{"formula": "MgZn2S3", "sg": "P3m1", "xc": "LDA", "hole mass (harmonic mean over directions) [m_e]": 0.414}